Computed values

Crystal  Symmetry  System  Functional  Computed energy band gap [eV]  experimental value
Li2HfF6  P-31m  at 3 GPa  HSE  9.99  -
CdHg3S3Se  R3m  -  TASK  0.00  -
Mn2V3Pt2Ni3  P4/mmm  -  v2-sregTM  0.00  -
Ca4BiTe2Br  Cccm  -  HSE  1.09  -
PbGeSeO6  P312  uniaxial ε_[0001] = +1.5%, ε⊥ = 0  HSE  3.48  -
TaVSi2As2  P4mm  +3.6% biaxial strain in the (110) plane  GGA-PBEsol  0.00  -
WSi  P213  +3% uniaxial strain along [111]  r²SCAN  0.00  -
MgIrZn2O6  R3  at 5 GPa  MS1  0.00  -
MgSn2As2  Cmc21  on the lattice of MgSn2Sb2  HSE  0.00  -
Sb2O3  P-42_1c  -  GGA-PBEsol  1.72  Sb2O3 (senarmontite, Fd-3m): band gap 4.2 eV
Ga6AlN3As4  Imm2  -  HSE  0.42  -
NiAg2CuIn2  P3m1  -4.5% biaxial strain in the (0001) plane, other dimensions held  OFR2  0.00  -